We ran transition-state theory on HSE06-D3(BJ)//r2SCAN+rVV10 on the etch step (*N)2(*NH)Si(NH2) + HF(g) + HF(g) → (*N)(*NH)SiF(NH2) + *NH + HF(g) (HF breaking the Si-N back bond (to *N), with a second HF as the proton's relay) on beta-Si$_3$N$_4$ (0001) surface bearing 6.0 NH$_2$ and 6.0 NH per nm² (1.50 nm² surface cell) (remark: r2SCAN+rVV10 missed its lab check on barriers; a higher saddle may lie on the way; the products lie above the transition state; the saddle covers only a later part of the step; this method's largest rise lies between other states) and found that its log10 of the rate constant of crossing the barrier in s⁻¹ (from the adsorbed state, 25 °C) is -20.8, its log10 of the rate constant of crossing the barrier in s⁻¹ (from the adsorbed state, 250 °C) is -6.5 and its log10 of the rate constant of crossing the barrier in s⁻¹ (from the adsorbed state, 600 °C) is 1.1.

We ran transition-state theory on r2SCAN+rVV10 on the reaction PH2C(CH3)3(g) → PHC(CH3)3* + H* (dissociative adsorption; PHC(CH3)3 goes to the Al atom and H to the Sb atom) at two bonded surface atoms (bare Al and bare Sb) on clean AlSb (110) (1.61 nm² surface cell) (remark: this method missed its lab check on barriers) and found that its log10 of the rate constant of crossing the barrier in s⁻¹ (from the adsorbed state, 400 °C) is 2.1, its log10 of the rate constant of crossing the barrier in s⁻¹ (from the adsorbed state, 550 °C) is 4.1 and its log10 of the rate constant of crossing the barrier in s⁻¹ (from the adsorbed state, 700 °C) is 5.5.

When the reaction F* + H* → HF(g) (recombinative desorption) at the two atoms of one dimer (Ge-F and Sn-H) on Ge(001)-(2×1):H surface, apart from the reacting sites (2.56 nm² surface cell) is calculated with transition-state theory on rev-vdW-DF2//r2SCAN+rVV10 (remark: r2SCAN+rVV10 missed its lab check on barriers), the log10 of the rate constant of crossing the barrier in s⁻¹ (300 °C) is 0.9, the log10 of the rate constant of crossing the barrier in s⁻¹ (400 °C) is 2.7 and the log10 of the rate constant of crossing the barrier in s⁻¹ (500 °C) is 4.1.

When the reaction SnH2* → Sn* + H2(g) (elimination from an adsorbed fragment; the group's H leaves with one of its own H atoms) bridging neighbouring atoms of two dimers in one row (Ge and Ge) on otherwise H-covered Ge(001)-2×1 (2.56 nm² cell) is calculated with transition-state theory on r2SCAN+rVV10 (remark: not checked against measurements), the log10 of the rate constant of crossing the barrier in s⁻¹ (300 °C) is 0.3, the log10 of the rate constant of crossing the barrier in s⁻¹ (400 °C) is 2.3 and the log10 of the rate constant of crossing the barrier in s⁻¹ (500 °C) is 3.7.

When the reaction O-SiH(NMe2)(OH)* + H2O → O-SiH(OH)2* + HNMe2 (co-reactant's ligand exchange; following O-H* + SiH(NMe2)3 → O-SiH(NMe2)2* + HNMe2 and then O-SiH(NMe2)2* + H2O → O-SiH(NMe2)(OH)* + HNMe2; the grafted Si is bonded to one O of the surface) on α-cristobalite SiO$_2$(101) with a single-silanol surface concentration of 4.9 × 10¹⁴ cm⁻² (1.63 nm² supercell) is calculated with transition-state theory on r2SCAN+rVV10 (remark: this method missed its lab check on barriers; a higher saddle may lie on the way; the products lie above the transition state), the log10 of the rate constant of crossing the barrier in s⁻¹ (from the adsorbed state, 400 °C) is 6.0.

When the reaction TaCl5 → TaCl4* + Cl* (dissociative adsorption) on adsorbate-free Cu(111) (0.88 nm² surface cell) is calculated with transition-state theory on r2SCAN+rVV10 (remark: this method missed its lab check on barriers), the log10 of the rate constant of crossing the barrier in s⁻¹ (from the adsorbed state, 100 °C) is 9.8, the log10 of the rate constant of crossing the barrier in s⁻¹ (from the adsorbed state, 200 °C) is 10.3, the log10 of the rate constant of crossing the barrier in s⁻¹ (from the adsorbed state, 300 °C) is 10.7 and the log10 of the rate constant of crossing the barrier in s⁻¹ (from the adsorbed state, 400 °C) is 11.0.

When the reaction O-H* + SnMe4 → O-SnMe3* + CH4 (first ligand exchange) on hydroxylated rutile SnO$_2$(110) with 4.7 terminal OH and 4.7 μ-OH per nm² (1.29 nm² surface cell) is calculated with transition-state theory on r2SCAN+rVV10 (remark: this method missed its lab check on barriers; sensitive to the slab's thickness), the log10 of the rate constant of crossing the barrier in s⁻¹ (from the adsorbed state, 100 °C) is -1.8, the log10 of the rate constant of crossing the barrier in s⁻¹ (from the adsorbed state, 200 °C) is 1.2, the log10 of the rate constant of crossing the barrier in s⁻¹ (from the adsorbed state, 300 °C) is 3.1 and the log10 of the rate constant of crossing the barrier in s⁻¹ (from the adsorbed state, 400 °C) is 4.5.

We ran transition-state theory on r2SCAN+rVV10 on the reaction CH3* + H* → CH4(g) (recombinative desorption) at two top atoms that face each other across a trough (In-CH3 and P-H) on otherwise uncovered (110) surface of InP (1.47 nm² surface cell) (remark: this method missed its lab check on barriers) and found that its log10 of the rate constant of crossing the barrier in s⁻¹ (400 °C) is 4.8, its log10 of the rate constant of crossing the barrier in s⁻¹ (550 °C) is 6.2 and its log10 of the rate constant of crossing the barrier in s⁻¹ (700 °C) is 7.1.

When the reaction AlMe2(OiPr) → AlMe(OiPr)* + Me* (dissociative adsorption) on bare (10-10) surface of wurtzite ZnO (1.34 nm² surface cell) is calculated with transition-state theory on HSE06-D3(BJ)//r2SCAN+rVV10 (remark: r2SCAN+rVV10 missed its lab check on barriers), the log10 of the rate constant of crossing the barrier in s⁻¹ (from the adsorbed state, 100 °C) is 7.9, the log10 of the rate constant of crossing the barrier in s⁻¹ (from the adsorbed state, 200 °C) is 8.8, the log10 of the rate constant of crossing the barrier in s⁻¹ (from the adsorbed state, 300 °C) is 9.4 and the log10 of the rate constant of crossing the barrier in s⁻¹ (from the adsorbed state, 400 °C) is 9.8.

We ran transition-state theory on r2SCAN+rVV10 on the reaction OH* + N2H4 → NHNH2* + H2O (surface group's replacement) on hydroxylated anatase TiO$_2$(001) with 4.7 terminal OH/nm² (1.28 nm² surface cell) (remark: not checked against measurements; a barrierless path may exist; the products lie above the transition state) and found that its log10 of the rate constant of crossing the barrier in s⁻¹ (from the adsorbed state, 400 °C) is 8.0.

We ran transition-state theory on r2SCAN+rVV10 on the ligand transfer F* + HCl → Cl* + HF, which hands Cl to a top In atom (originally bonded to 3 O and 3 F) on fluorinated (111) surface of cubic bixbyite In$_2$O$_3$, 3.4 F atoms/nm² (1.78 nm² surface cell) (remark: this method missed its lab check on barriers; a barrierless path may exist; the reagent may bind far more strongly at the surface's O) and found that its log10 of the rate constant of crossing the barrier in s⁻¹ (from the adsorbed state, 150 °C) is 7.9, its log10 of the rate constant of crossing the barrier in s⁻¹ (from the adsorbed state, 250 °C) is 8.5 and its log10 of the rate constant of crossing the barrier in s⁻¹ (from the adsorbed state, 350 °C) is 9.0.

We ran transition-state theory on HSE06-D3(BJ)//r2SCAN+rVV10 on the reaction O-H* + Pt(acac)2 → O-Pt(acac)* + Hacac (first ligand exchange) on α-Al$_2$O$_3$(0001) bearing 15.3 bridging OH per nm² (hydroxylated) (1.37 nm² supercell) (remark: r2SCAN+rVV10 missed its lab check on barriers) and found that its log10 of the rate constant of crossing the barrier in s⁻¹ (from the adsorbed state, 100 °C) is -14.1, its log10 of the rate constant of crossing the barrier in s⁻¹ (from the adsorbed state, 200 °C) is -8.3, its log10 of the rate constant of crossing the barrier in s⁻¹ (from the adsorbed state, 300 °C) is -4.5 and its log10 of the rate constant of crossing the barrier in s⁻¹ (from the adsorbed state, 400 °C) is -1.9.

We ran transition-state theory on HSE06-D3(BJ)//r2SCAN+rVV10 on the reaction O-H* + Si2Cl6 → O-Si(SiCl3)Cl2* + HCl (first ligand exchange; SiCl3 = trichlorosilyl) on GaN(0001) with three quarters of the topmost Ga atoms bearing OH and the remaining quarter bearing H$_2$O (1.05 nm² surface cell) (remark: r2SCAN+rVV10 missed its lab check on barriers; a more strongly bound state lies off this path; other bonds change too; the polar slab has an unscreened field) and found that its log10 of the rate constant of crossing the barrier in s⁻¹ (from the adsorbed state, 100 °C) is 4.7, its log10 of the rate constant of crossing the barrier in s⁻¹ (from the adsorbed state, 200 °C) is 6.8, its log10 of the rate constant of crossing the barrier in s⁻¹ (from the adsorbed state, 300 °C) is 8.1 and its log10 of the rate constant of crossing the barrier in s⁻¹ (from the adsorbed state, 400 °C) is 9.1.

We ran transition-state theory on r2SCAN+rVV10 on the reaction SbH* → Sb* + H* (decomposition of an adsorbed fragment; the group's H moves to a surface Ge atom that is bonded to its site) bridging neighbouring atoms of two dimers in one row (Ge and Ge) on Si(001)-2×1 topped by a layer of Ge and otherwise clean (2.36 nm² supercell) (remark: this method missed its lab check on barriers; a state with two lone dangling bonds may have a lower, spin-polarized form) and found that its log10 of the rate constant of crossing the barrier in s⁻¹ (400 °C) is 8.0, its log10 of the rate constant of crossing the barrier in s⁻¹ (600 °C) is 9.1, its log10 of the rate constant of crossing the barrier in s⁻¹ (800 °C) is 9.8 and its log10 of the rate constant of crossing the barrier in s⁻¹ (1000 °C) is 10.3.

When the etch step *TaOCl2 + *Cl → TaOCl3(g) (the Ta is an adatom, and takes Cl from the terrace) on Ta(110) at a terrace loading of 4.9 Cl/nm² (1.23 nm² surface cell) is calculated with transition-state theory on rev-vdW-DF2//r2SCAN+rVV10 (remark: not checked against measurements; a higher saddle may lie on the way; the products lie above the transition state), the log10 of the rate constant of crossing the barrier in s⁻¹ (25 °C) is 3.9, the log10 of the rate constant of crossing the barrier in s⁻¹ (250 °C) is 7.8 and the log10 of the rate constant of crossing the barrier in s⁻¹ (600 °C) is 9.9.

When the reaction Sb(CH3)3(g) → Sb(CH3)2* + CH3* (dissociative adsorption; Sb(CH3)2 goes to the Si rest atom and CH3 to the Si adatom) at an adatom and the nearest rest atom (bare Si and bare Si) on clean Si(111)-2×2 with adatoms (1.54 nm² cell) is calculated with transition-state theory on HSE06-D3(BJ)//r2SCAN+rVV10 (remark: r2SCAN+rVV10 missed its lab check on barriers; a spin crossing wasn't calculated; the path was followed in a higher electronic state; the surface has already gained unpaired spins), the log10 of the rate constant of crossing the barrier in s⁻¹ (from the adsorbed state, 400 °C) is 4.4, the log10 of the rate constant of crossing the barrier in s⁻¹ (from the adsorbed state, 600 °C) is 6.4, the log10 of the rate constant of crossing the barrier in s⁻¹ (from the adsorbed state, 800 °C) is 7.6 and the log10 of the rate constant of crossing the barrier in s⁻¹ (from the adsorbed state, 1000 °C) is 8.5.

When the reaction NH3(g) + CH3* → NH2* + CH4(g) (exchange with a surface group; the molecule's H atom bonds to the surface group's C atom, and the rest of the molecule stays on the surface) at a surface Ga atom on otherwise H-covered Al0.5Ga0.5N(0001) (H on three top atoms in four, a neighbouring Ga bears H, 1.02 nm² cell) is calculated with transition-state theory on r2SCAN+rVV10 (remark: not checked against measurements; one random arrangement of the alloy), the log10 of the rate constant of crossing the barrier in s⁻¹ (from the adsorbed state, 700 °C) is 6.0, the log10 of the rate constant of crossing the barrier in s⁻¹ (from the adsorbed state, 900 °C) is 7.3 and the log10 of the rate constant of crossing the barrier in s⁻¹ (from the adsorbed state, 1100 °C) is 8.2.

When the reaction Mg (adatom) + Al (top layer) → Mg (top layer) + Al (adatom) (an adatom's exchange into the top layer) on clean AlAs (110) (1.36 nm² surface cell) is calculated with transition-state theory on HSE06-D3(BJ)//r2SCAN+rVV10 (remark: not checked against measurements), the log10 of the rate constant of crossing the barrier in s⁻¹ (400 °C) is 1.4, the log10 of the rate constant of crossing the barrier in s⁻¹ (550 °C) is 3.5 and the log10 of the rate constant of crossing the barrier in s⁻¹ (700 °C) is 5.0.

When the reaction SiH3* → SiH2* + H* (decomposition of an adsorbed fragment; the group's H moves to a surface Al atom that is two bonds from its site, and its Si atom bonds to a surface As atom that is three or more bonds from its site) at two bonded surface atoms (Al-SiH3 and As-H) on AlAs(110) slab, otherwise clean (1.36 nm² supercell) is calculated with transition-state theory on r2SCAN+rVV10 (remark: this method missed its lab check on barriers), the log10 of the rate constant of crossing the barrier in s⁻¹ (400 °C) is 5.5, the log10 of the rate constant of crossing the barrier in s⁻¹ (550 °C) is 6.6 and the log10 of the rate constant of crossing the barrier in s⁻¹ (700 °C) is 7.4.

We ran transition-state theory on HSE06-D3(BJ)//r2SCAN+rVV10 on the reaction S-H* + TiCl4 → S-TiCl3* + HCl (first ligand exchange) on zinc-blende ZnS(110), with one H2S for each top Zn, a third of them split into SH and H (1.22 nm² cell) (remark: r2SCAN+rVV10 missed its lab check on barriers; the reference surface relaxed to a lower form) and found that its log10 of the rate constant of crossing the barrier in s⁻¹ (from the adsorbed state, 300 °C) is 6.0 and its log10 of the rate constant of crossing the barrier in s⁻¹ (from the adsorbed state, 400 °C) is 6.9.

When the reaction O-H* + CoCp(CO)2 → O-Co(CO)2* + CpH (first ligand exchange) on hydroxylated monoclinic HfO2(-111), with 2.3 terminal OH and 2.3 bridging OH per nm² (1.31 nm² cell) is calculated with transition-state theory on rev-vdW-DF2//r2SCAN+rVV10 (remark: r2SCAN+rVV10 missed its lab check on barriers; a spin crossing wasn't calculated; its electronic state is in doubt; the barrier may be largely the molecule's release from another site), the log10 of the rate constant of crossing the barrier in s⁻¹ (from the adsorbed state, 100 °C) is -7.8, the log10 of the rate constant of crossing the barrier in s⁻¹ (from the adsorbed state, 200 °C) is -3.3, the log10 of the rate constant of crossing the barrier in s⁻¹ (from the adsorbed state, 300 °C) is -0.4 and the log10 of the rate constant of crossing the barrier in s⁻¹ (from the adsorbed state, 400 °C) is 1.7.

When the reaction O-H* + ZrCl4 → O-ZrCl3* + HCl (first ligand exchange) on amorphous InGaZnO$_4$ surface with 6.9 OH groups per square nanometer (1.16 nm² supercell) is calculated with transition-state theory on rev-vdW-DF2//r2SCAN+rVV10 (remark: r2SCAN+rVV10 missed its lab check on barriers; a higher saddle may lie on the way; one patch of a glass that a learned potential made; other bonds change too; the products lie above the transition state), the log10 of the rate constant of crossing the barrier in s⁻¹ (from the adsorbed state, 100 °C) is -2.1, the log10 of the rate constant of crossing the barrier in s⁻¹ (from the adsorbed state, 200 °C) is 1.2, the log10 of the rate constant of crossing the barrier in s⁻¹ (from the adsorbed state, 300 °C) is 3.3 and the log10 of the rate constant of crossing the barrier in s⁻¹ (from the adsorbed state, 400 °C) is 4.8.

When the reaction O-H* + InMe3 → O-InMe2* + CH4 (first ligand exchange) on OH- and H-covered AlN(10-10), each outermost Al bearing one OH and each outermost N one H (0.93 nm² surface cell) is calculated with transition-state theory on rev-vdW-DF2//r2SCAN+rVV10 (remark: r2SCAN+rVV10 missed its lab check on barriers), the log10 of the rate constant of crossing the barrier in s⁻¹ (from the adsorbed state, 300 °C) is 8.6 and the log10 of the rate constant of crossing the barrier in s⁻¹ (from the adsorbed state, 400 °C) is 9.3.

We ran transition-state theory on rev-vdW-DF2//r2SCAN+rVV10 on the etch step *NiBr + *Br → NiBr2(g) (the Ni is an adatom, and takes Br from the terrace) on NiAl(110) with a terrace Br coverage of 4.3 nm⁻² (0.92 nm² surface cell) (remark: not checked against measurements; a structure isn't fully relaxed; the products lie above the transition state) and found that its log10 of the rate constant of crossing the barrier in s⁻¹ (25 °C) is 10.1, its log10 of the rate constant of crossing the barrier in s⁻¹ (250 °C) is 11.1 and its log10 of the rate constant of crossing the barrier in s⁻¹ (600 °C) is 11.6.